reaction NiCp(NO)* → Ni(NO)* + (Cp)* on Ni/Si-terminated NiSi(111) precovered with 7.8 Ni per nm², 1.16 nm² cell by harmonic transition-state theory on optB88-vdW//rev-vdW-DF2 (remark: the same calculation in rev-vdW-DF2 missed its lab check on clean surfaces' barriers; may be too fast, as any rise to the separated fragments isn't counted) -> log₁₀ of the forward rate constant kf (s⁻¹) at 200 °C 7.8, log₁₀ of the forward rate constant kf (s⁻¹) at 300 °C 8.7, log₁₀ of the forward rate constant kf (s⁻¹) at 400 °C 9.3, log10 of the reactive sticking probability at 300 °C 0.0
zincblende boron phosphide [F-43m, #216], Bi atom occupying a B lattice site by HSE06 -> closest bismuth–phosphorus distance, charge state +2 2.36 Å, Bi off-site displacement, q = +2 0.08 Å, closest bismuth–phosphorus distance, charge state +1 2.40 Å, Bi off-site displacement, q = +1 0.10 Å, closest bismuth–phosphorus distance, charge state 0 2.42 Å, Bi off-site displacement, q = 0 0.37 Å
WSi2 (tungsten disilicide) [I4/mmm, #139], native Si interstitial by r²SCAN (remark: this method missed its lab check on diffusion in compounds; may not be converged with the cell's size) -> activation enthalpy of diffusion perpendicular to c, ΔHf + ΔHm, at stoichiometry and 300 °C 6.34 eV, c-axis diffusion activation energy Q, E_f + Em, stoichiometric composition at 300 °C 8.47 eV
a-InZnO (In:Zn = 2:1), O atom (bonded to 2 In and 2 Zn; 1.74 Å from the defect) at interstitial H (charge +1; as a hydroxyl; nearest metals Zn at 2.3 Å, In at 2.6 Å, In at 2.7 Å, In at 2.7 Å and In at 2.8 Å) by LAK on r2SCAN geometries (remark: such values missed their lab check; a learned potential made the glass; the structure isn't a minimum in HSE06) -> ¹⁷O quadrupolar coupling constant C_Q -3.09 MHz
clean Cu(111) + 6.1 I/nm², recoil ejection of CuI from the surface, kick along the outward normal to the group CuI as a whole with ligands that it shared with its neighbours, which has 9 Cu-Cu and 2 I-Cu bonds to the surface and whose Cu lies 2.22 Å below the highest atom, 0.66 nm² cell at 0 K, one trajectory after a recoil of 5.973 eV by r2SCAN molecular dynamics -> maximum atomic displacement in the slab as the CuI clears the surface 2.09 Å
α-cristobalite SiO2(101) with 4.9 single silanols per nm², etch step (*CH2)(*O)2SiF + H(g) → (*CH2)(*O)SiHF + *O• (H• breaking the Si-O back bond, from the Si side; CH2 in place of one of the site's O neighbours), 1.63 nm² cell by r2SCAN+rVV10 -> final-state length of the newly formed Si–H bond 1.47 Å
H3PO4-mediated Si–N bond cleavage in the Si(NH2)2(OH)-NHSiH3 cluster model of SiN_x in water, no further explicit waters, etchant at 1 mol/L, associative path by PBE0-D3(BJ)/SMD//B3LYP-D4 (remark: this method missed its lab check) -> TS4 Gibbs energy ΔG referenced to the separate reactants at 25 °C (Si–N bond rupture) -35.1 kJ mol⁻¹, G_rel of the product complex (25 °C, reference: infinitely separated reactants) -76.7 kJ mol⁻¹
reaction Al(N(CH3)2)(Cp)* → Al(Cp)* + N(CH3)2* on Al-terminated D023-ZrAl3(110) by optB88-vdW//rev-vdW-DF2 (remark: the same calculation in rev-vdW-DF2 missed its lab check) -> forward barrier Ea,fwd, referenced to the adsorbed reactant 0.78 eV
vacant Si site near the boundary between Si2N2O and a Si(001) substrate, 5.0 Å into the Si from interface 2, at a site bonded to 4 Si by r²SCAN (remark: one site in one model; a nearby site is lower; a lower state of another sort isn't counted; its rebonding leaves an atom further out short of a bond; not converged with the cell's size; the same calculation in HSE06 missed its lab check) -> defect effective U parameter centered on charge state +1 0.04 eV, defect effective U parameter centered on charge state 0 0.84 eV
amorphous multicomponent oxide with In, Ga and Zn cations in a mole ratio of 1:1:2, O atom (bonded to 3 In and 1 Zn; 3.02 Å from the defect) at interstitial H (charge -1; as H on metal; nearest metals Ga at 1.6 Å, In at 2.2 Å, Zn at 2.6 Å, Zn at 2.7 Å and Ga at 3.6 Å) by HSE06 on r2SCAN geometries (remark: such values missed their lab check; a learned potential made the glass; usually not the lowest form at this charge; includes a lasting rearrangement of the glass) -> ¹⁷O quadrupolar coupling constant C_Q 2.04 MHz
low-density a-InGaZnO4 model with ρ = 4.75 g·cm⁻³, O atom (bonded to 1 In, 1 Ga and 1 Zn; to 2 In, 1 Ga and 1 Zn without the defect; 2.19 Å from the defect) at an O vacancy (charge +2; the missing O was bonded to 1 In, 1 Ga and 2 Zn; nearest metals Zn at 1.9 Å, Ga at 2.2 Å, In at 2.6 Å, Zn at 2.7 Å and Zn at 3.0 Å) by LAK on r2SCAN geometries (remark: such values missed their lab check; a learned potential made the glass; includes a lasting rearrangement of the glass) -> ¹⁷O quadrupolar coupling constant C_Q 5.91 MHz
zb-GaN:Mg,Sn with Mg on 25% and Sn on 25% of cation sites, stress-free, one quasi-random Ga24Mg12Sn12N48 cell by r²SCAN (remark: not checked against measurements) -> a-axis lattice parameter 4.659 Å
AlH(CH3)Cl* on Al/Ru-terminated RuAl(110) by rev-vdW-DF2 -> d(Al–Cl) in the adsorbate 2.26 Å, d(Al–H) in the adsorbate 1.92 Å
the intermediate in the aqueous cleavage of the Si-C bond of Si(OH)3-CH3 (a cluster model of a low-k organosilicate) by HF, 1 further explicit water, etchant at 1 mol/L, associative path; at this point: adduct by B3LYP-D4/C-PCM -> distance between the central Si and the leaving C 1.896 Å, length of the new Si-F bond 1.807 Å, ∠(new ligand–central atom–leaving group) 91 deg
amorphous In-Ga-Zn oxide (In:Ga:Zn = 2:1:2), O atom (bonded to 3 In and 1 Ga; 2.82 Å from the defect) at interstitial H (charge -1; as a hydroxyl; nearest metals In at 2.6 Å, In at 2.6 Å, Zn at 2.8 Å, In at 2.9 Å and Zn at 3.1 Å) by HSE06 on r2SCAN geometries (remark: such values missed their lab check; a learned potential made the glass; it may ionize in a larger cell; metals trap two of the electrons, and in HSE06 such forms are almost never as stable as charge +1) -> ¹⁷O quadrupolar coupling constant C_Q -2.85 MHz
beta-gallium(III) oxide [C2/m, #12], Li atom occupying a Ga lattice site, charge -1, spin 1/2, on the Ga site with 4 O at a mean 1.84 Å, about Cs symmetry, nucleus: Ga with 6 O at 1.93 to 2.12 Å, 4.7 Å from the atom with the most spin, mean of 2 alike by PBEsol on HSE06 geometries (remark: the isotropic part lacks core polarization) -> ⁶⁹Ga isotropic hyperfine coupling -4.11 MHz, axial hyperfine coupling constant b of ⁶⁹Ga (with A∥ = a + 2b) 0.40 MHz
Mo(110)/m-HfO2(010)/Mo(110) stack with 5.6 extra O atoms per nm², O atom (bonded to 1 Hf at 1.97 Å and 2 Mo at 2.03 to 2.09 Å; 3.4 Å from the defect's centre; 1.3 Å outside the electrode's outer plane) at Y on Hf's site (3.0 Å into the monoclinic HfO2(010) from the electrode's outer plane) in a stack by LAK ΔSCF on r2SCAN geometries (remark: atoms' shifts narrowly missed their lab check; one small model of the interface; atoms move off their sites) -> O 1s CLS vs. the same atom with the defect absent 0.39 eV
monoclinic ZrO2 [P21/c], Nb on Zr's site next to Si on Zr's site, charge -1, spin 1, about C1 symmetry, nucleus: O with 3 Zr at 2.14 to 2.22 Å and 1 Nb at 2.21 Å, 2.21 Å from the atom with the most spin by DD-PBE0 on HSE06 geometries -> isotropic ¹⁷O hyperfine constant A_iso 0.84 MHz, uniaxial hyperfine constant b of the oxygen-17 nucleus (A∥ = a + 2b) -2.40 MHz, electric quadrupole interaction constant eQV_zz/h of O-17 -1.11 MHz, spin-up minus spin-down electron count in the atom's Voronoi cell 0.054 electrons
SiI3N(CH3)2* → N(CH3)2* + SiI3* on Si-terminated Mo5Si3(110) by RPBE//rev-vdW-DF2 (remark: the path may rise further; only an estimate, as no saddle converged; the reactant is unbound in this method, so this means little) -> forward barrier Ea,fwd, referenced to the adsorbed reactant 0.13 eV
reaction Al(N(CH3)2)3* → Al(N(CH3)2)2* + N(CH3)2* on Al/Sc-terminated Al3Sc(111) precovered with 2.0 acac per nm², 2.03 nm² cell, acac: acetylacetonate by r2SCAN+rVV10//rev-vdW-DF2 (remark: the same calculation in rev-vdW-DF2 missed its lab check on clean surfaces' barriers; the layer rearranges into a higher form than its reference, and a lower one may exist) -> forward barrier Ea,fwd, referenced to the adsorbed reactant 0.79 eV
otherwise hydrogen-covered 4H-SiC(0001), reaction H(g) + NH2* → NH* + H2(g) (abstraction by a radical) at a surface Si atom, a neighbouring Si bears H, 0.98 nm² cell by HSE06-D3(BJ)//r2SCAN+rVV10 (remark: r2SCAN+rVV10 missed its lab check on barriers) -> Ea from the adsorbed state 0.72 eV, transition state energy with respect to the isolated reactants 0.69 eV, reverse activation barrier measured from the adsorbed final state 0.27 eV, maximum uphill energy along the full pathway through desorption, from any state to any later one 0.72 eV
Re (rhenium) [P6_3/mmc, #194], free-standing 0.74 nm diameter [0001] nanowire, 13 atoms per repeat by r²SCAN (remark: magnetic here, unlike the bulk, perhaps spuriously) -> N(EF) 0.777 states/(eV atom)
O vacancy with 2 N in place of 2 O beside it near the interface of amorphous Al2O3 on β-Ga2O3(-201), 1.1 Å into the amorphous Al2O3 from interface 1 by HSE06 (remark: one site in one model; involves a charge at which two N have bonded as N2 or its anion; the defect moves or rebonds away from this site) -> net magnetic moment (spin only) in charge state +3 1 μB, largest Hirshfeld-projected spin on any one atom, an N atom, charge state +3 0.60 μB
ordered Ga0.5Al0.5Sb [P-4m2, #115], Hf atom occupying a Ga lattice site, an ordered alloy by DD-RSH-CAM (remark: this method missed its lab check) -> upper limit of the stable charge-state range 1 e, minimum stable charge q_min 0.00 e
gas-phase ion-pair formation e⁻ + Te(tBu)Cl → TeCl⁻ + tBu⁺ + e⁻ by B2GP-PLYP-D3(BJ)//ωB97X-D3(BJ) (remark: not checked against measurements) -> thermodynamic threshold energy at 0 K 6.54 eV
first transition state in the aqueous cleavage of the Si-O bond of Si(OH)3-OPO(OH)2 (a cluster model of phosphosilicate glass) by H2F3⁻, 3 further explicit waters, etchant at 1 mol/L, associative path; at this point: Si-F forms and 4 H transfers by ωB97M-V/SMD//B3LYP-D4 -> Wiberg bond index of the Si–O bond to the leaving group 0.63, central Si atomic charge (IAO) 1.92 e, IAO charge on the leaving O -0.98 e, Wiberg bond order of the Si–F bond being formed 0.24
a-InGaO (In:Ga = 1:2), O atom (bonded to 2 In and 1 Ga; 3.84 Å from the defect) at an O vacancy (charge 0; the missing O was bonded to 2 Ga; nearest metals Ga at 1.6 Å, Ga at 1.7 Å, Ga at 2.6 Å, In at 3.3 Å and In at 3.5 Å) by HSE06 on r2SCAN geometries (remark: such values missed their lab check; a learned potential made the glass) -> ¹⁷O quadrupolar coupling constant C_Q 5.55 MHz
wurtzite GaN [P63mc], Mn on Ga's site next to interstitial Li, charge 0, spin 5/2, about Cs symmetry, nucleus: Ga with 4 N at 1.90 to 1.96 Å, 3.09 Å from the atom with the most spin, mean of 2 alike by HSE06 -> CQ(⁶⁹Ga) -10.5 MHz, asymmetry parameter η 0.62, spin-up minus spin-down electron count in the atom's Voronoi cell 0.012 electrons, s-projected spin magnetization within the atom's PAW sphere 0.003 electrons, PAW-sphere p spin population of the atom 0.003 electrons, d contribution to the site's PAW-sphere spin magnetisation 0.004 electrons
Fe [Im-3m], B migration by the interstitial mechanism, ferromagnetic by RPBE (remark: this method missed its lab check on diffusivities) -> migration barrier for 3D diffusion without ZPE correction 0.68 eV, ZPE-corrected migration barrier for 3D diffusion 0.64 eV
gas-phase reaction of WOCl4 with HN(CH3)2 giving WO(N(CH3)2)Cl3 and HCl by ωB97X-D3(BJ) -> ΔSr(T = 298 K, P = 1 bar) -10.4 J/(mol K), ΔZPVE from reactants to products -12.4 kJ mol⁻¹
amorphous multicomponent oxide with In, Ga and Zn cations in a mole ratio of 2:1:1, In atom (bonded to 5 O; 2.94 Å from the defect) at interstitial H (charge -1; as a hydroxyl; nearest metals Zn at 2.4 Å, Zn at 2.4 Å, Ga at 2.8 Å, In at 2.9 Å and Ga at 3.0 Å) by r²SCAN (remark: such values missed their lab check, which had only other elements; a learned potential made the glass; it may ionize in a larger cell; metals trap two of the electrons, and in HSE06 such forms are almost never as stable as charge +1) -> indium-115 quadrupolar coupling C_Q -351 MHz, electric field gradient asymmetry parameter 0.33
tetragonal (P42/nmc) ZrO2 with Pr on 12.5% of the cation sites and compensating vacancies on 3.12% of the O sites, stress-free, one quasi-random Zr28Pr4O62 cell by r2SCAN+rVV10 (remark: not checked against measurements) -> Hill average of the bulk modulus, KH 196 GPa, shear modulus (Voigt–Reuss–Hill average) 68 GPa